HfZrVTe6 (space group Cm) by LDA → near-Fermi-level density of states (DOS, window half-width ≈ 0.4 eV) 0.555 states/eV per atom, spin polarization near the Fermi level 53.30 %, largest on-site spin moment 1.763 Bohr magnetons
L10 TiAl, point defect Fe_Al, doped with 12.5% iron by r²SCAN (remark: doubtful: the cells may be in different spin or electronic states, so their differences needn't come from the stated change) → near-Fermi-level density of states (DOS, window half-width ≈ 0.4 eV) 0.654 states/eV per atom
Ti2W5C3N4 (space group P3m1), point defect P_N (site 2 of 4), doped with 25% phosphorus by r2SCAN+SOC → near-Fermi-level density of states (DOS, window half-width ≈ 0.4 eV) 0.363 states/eV per atom
Sc2AuAg3 (space group P4mm) by HSEsol → computed E_g 0.00 eV
Mg2Pb2Se3Te (space group P1), neutral Mg-on-Pb antisite (next to 5 Se and 1 Te), 32-atom cell, from the pure elements by BLYP+D3 (remark: doubtful: it includes the strain energy of another functional's geometry) → formation enthalpy -1.51 eV
PtPd2Cu(001) surface (space group Cmcm), 5.7-Å-thick slab by PET-OMAD-S (machine-learned potential) → surface energy 1.85 J m⁻²
SiWO5 (space group C2/c), point defect Fe_Si, 1/4 substitution by TPSS → cell spin magnetic moment 4 Bohr magnetons, largest on-site spin moment 2.990 Bohr magnetons
ordered Hf0.5Ti0.5Ag (space group P4mm) by PET-OMAD-S (machine-learned potential) → B_0 122 GPa
ordered TiS1.5Te0.25Se0.25 (space group Cm) by rev-vdW-DF2 → ΔH_f -1.34 eV per atom
ScHfTi2Sb2 (space group I4mm), (100) surface, 5.9 Å film by r2SCAN+SOC → near-Fermi-level density of states (DOS, window half-width ≈ 0.2 eV) 1.456 states/eV per atom
CsRbPtC2(11-20) surface (space group P3m1), 11.0-Å-thick slab by MS2 (remark: doubtful: it includes the strain energy of another functional's geometry) → surface energy 0.29 J m⁻²
VW(110) surface (space group P4/nmm), 8.7-Å-thick slab by r²SCAN → surface energy 3.11 J m⁻²
Nb4Mo3Ru2(0001) surface (space group P-3m1), 8.2-Å-thick slab by PBEsol → electron work function 4.14 eV
MoP2 (space group Cmc21), point defect As_P (5-fold site), doped with 12.5% arsenic by SCAN+rVV10 → near-Fermi-level density of states (DOS, window half-width ≈ 0.4 eV) 0.167 states/eV per atom
TiAl2(100) surface (space group Pmmn), 7.7-Å-thick slab by r2SCAN+rVV10 → electron work function 3.81 eV
Na2PdCl6 (space group R-3) by rVV10 → Voigt–Reuss–Hill shear modulus 9.78 GPa, Hill-averaged Young's modulus 25.50 GPa, elastic modulus C11 40.24 GPa, elastic modulus C12 16.95 GPa, elastic modulus C13 14.70 GPa
YS2 (space group C2/m) by r2SCAN+SOC → conduction-band effective mass 0.44 m_0
Ti2CAs (space group R-3m) by PET-OMAD-S (machine-learned potential) (remark: doubtful: it relaxed to a cell whose proportions differ from the given one's by over 8%; without LO-TO splitting) → maximum zone-center phonon frequency (no LO-TO splitting) 623 cm^-1
AgPt3AlGa (space group Pmc21) by HSE06 (remark: doubtful: it includes the strain energy of another functional's geometry) → ΔH_mix relative to Ag4AlGa (Pmc21) and Pt4AlGa (Pmc21) -63.83 meV/atom
Sc4NbCo5 (space group P4/mmm), (110) surface, 8.7 Å film by HISS (remark: doubtful) → electron work function 4.03 eV
Ir5Rh (space group Amm2), Ag substituting for Rh, 1 in 6 by LDA (remark: doubtful: it includes the strain energy of another functional's geometry) → substitutional energy 1.31 eV
Rh5Zn (space group P4/mmm) by SevenNet-0 (machine-learned potential) → elastic modulus C44 59.94 GPa, Poisson's ratio (Voigt–Reuss–Hill average) 0.387, polycrystalline longitudinal elastic wave velocity v_l 4.784 km/s, polycrystalline shear wave velocity 2.056 km/s, θ_D from elastic constants 284.9 K
MgNi6Ga8 (space group R-3), (10-11) surface, 11.2 Å film by r²SCAN → electron work function 4.57 eV
chalcopyrite CdSiAs2, point defect Re_Si, 1/8 substitution by HSE06 → computed energy gap between occupied and unoccupied states 0.357 eV